First-principles data

Within PBEsol+DMFT, Cs2CaMnF6 [Fm-3m] is found to have a largest lasting moment of a d shell in the paramagnet of 4.924 μB and a largest instantaneous moment of a d shell of 4.932 μB.